compound & case & functional & remark & result \\
\hline
amorphous Si3N4 with 4.3 NH2 and 4.3 NH per 100 Å² of surface & reaction N-H* + Hf(NO3)4 → N-Hf(NO3)3* + HNO3, in-plane cell area 1.16 nm², pressure of the gas 10 Pa & transition-state theory on HSE06-D3(BJ)//r2SCAN+rVV10 & r2SCAN+rVV10 missed its lab check on sticking probabilities; crowded by its periodic images; its edge-sharing tetrahedra may be unusually reactive; one patch of a glass that a learned potential made; the slab has a lower form & Arrhenius activation energy of the reaction from the adsorbed state (250 °C) 1.00 eV; log10 of the rate constant of the reaction from the adsorbed state in s⁻¹ (250 °C) 2.5; log10 of the reverse rate constant in s⁻¹ (250 °C) 11.5; log10 of the reaction probability per collision (250 °C) -0.6 \\
amorphous SiO2 with 4.1 OH/nm² & reaction [C5H9O2]* + MoCl5 → Cl* + [C5H9O2]MoCl4 at a full inhibitor layer of pivalic acid (bound by tBuCOOH + OH* → C5H9O2* + H2O; 2.8 per nm²), in-plane cell area 1.45 nm², pressure of the gas 10 Pa & transition-state theory on HSE06-D3(BJ)//r2SCAN+rVV10 & not checked against measurements; an unconfirmed saddle; one patch of a glass that a learned potential made; the slab has a lower form; with estimated vibrations & Arrhenius activation energy of the reaction from the adsorbed state (400 °C) 1.12 eV; log10 of the rate constant of the reaction from the adsorbed state in s⁻¹ (400 °C) 4.8; log10 of the reverse rate constant in s⁻¹ (400 °C) 6.3; log10 of the reaction probability per collision (400 °C) -6.0 \\
bare W(110) & reaction Hf(NEtMe)4 → C12H31HfN4* + H* (by C-H scission; Hf(NEtMe)4 = tetrakis(ethylmethylamido)hafnium) at a full inhibitor layer of 3-hexyne (bound by hexyne → C6H9* + ½ H2; 3.4 per nm²), less one molecule per cell,, 1.48 nm² cell, gas at 10 Pa & transition-state theory on r2SCAN+rVV10 & not checked against measurements; with estimated vibrations & Arrhenius activation energy of the reaction from the adsorbed state (250 °C) 0.50 eV; log10 of the prefactor of the reaction from the adsorbed state in s⁻¹ (250 °C) 9.4; log10 of the rate constant of the reaction from the adsorbed state in s⁻¹ (250 °C) 4.6; log10 of the reverse rate constant in s⁻¹ (250 °C) 0.6; log10 of the reaction probability per collision (250 °C) -7.3 \\
bare Ru(0001) & reaction Ru(EtCp)2 → C14H17Ru* + H* (by C-H scission; Ru(EtCp)2 = bis(ethylcyclopentadienyl)ruthenium) at a full inhibitor layer of butanethiol (bound by BuSH → C4H9S* + ½ H2; 5.7 per nm²), 1.57 nm² cell, gas at 10 Pa & transition-state theory on optB88-vdW//r2SCAN+rVV10 & not checked against measurements; a structure isn't fully relaxed; from a constrained structure, not a true saddle; with estimated vibrations & Arrhenius activation energy of the reaction from the adsorbed state (250 °C) 4.97 eV; log10 of the rate constant of the reaction from the adsorbed state in s⁻¹ (250 °C) -35.1; log10 of the reaction probability per collision (250 °C) -47.2 \\
amorphous HfO2 with 6.7 OH/nm² & reaction [CH3O3S]* + HfCp(NMe2)3 → NMe2* + [CH3O3S]Hf(C5H5)(NMe2)2* (HfCp(NMe2)3 = (cyclopentadienyl)tris(dimethylamido)hafnium) at a full inhibitor layer of methanesulfonic acid (bound by MeSO3H + OH* → CH3SO3* + H2O; 4.2 per nm²), in-plane cell area 1.19 nm², pressure of the gas 10 Pa & transition-state theory on optB88-vdW//r2SCAN+rVV10 & not checked against measurements; from a constrained structure, not a true saddle; one patch of a glass that a learned potential made; with estimated vibrations & Arrhenius activation energy of the reaction from the adsorbed state (250 °C) 1.89 eV; log10 of the rate constant of the reaction from the adsorbed state in s⁻¹ (250 °C) -10.1; log10 of the forward rate per site in s⁻¹, ignoring the reverse reaction (250 °C) -16.7 \\
amorphous Al2O3 with 7.2 OH/nm² & reaction [C2H5O]* + MoCl5 → Cl* + [C2H5O]MoCl4 at a full inhibitor layer of ethanol (bound by EtOH + OH* → C2H5O* + H2O; 5.4 per nm²), in-plane cell area 1.11 nm², pressure of the gas 10 Pa & transition-state theory on optB88-vdW//r2SCAN+rVV10 & not checked against measurements; from a constrained structure, not a true saddle; one patch of a glass that a learned potential made; the slab has a lower form; with estimated vibrations & Arrhenius activation energy of the reaction from the adsorbed state (400 °C) 0.54 eV; log10 of the rate constant of the reaction from the adsorbed state in s⁻¹ (400 °C) 9.2; log10 of the reaction probability per collision (400 °C) -2.5 \\
clean (100) surface of TiN & reaction [CH3S]* + Ru(EtCp)2 → EtCp* + [CH3S]Ru(EtCp) (Ru(EtCp)2 = bis(ethylcyclopentadienyl)ruthenium) at a full inhibitor layer of methanethiol (bound by MeSH → CH3S* + ½ H2; 6.2 per nm²), in-plane cell area 1.78 nm², pressure of the gas 10 Pa & transition-state theory on r2SCAN+rVV10 & not checked against measurements; from a constrained structure, not a true saddle; with estimated vibrations & Arrhenius activation energy of the reaction from the adsorbed state (250 °C) 6.05 eV; log10 of the prefactor of the reaction from the adsorbed state in s⁻¹ (250 °C) 13.5; log10 of the rate constant of the reaction from the adsorbed state in s⁻¹ (250 °C) -44.8; log10 of the reaction probability per collision (250 °C) -56.8 \\